Crystal	Space group	Theory	Atomic volume [Å³ per atom]
Li3Sb(OH)6F2	C2/m	r2SCAN+rVV10	7.9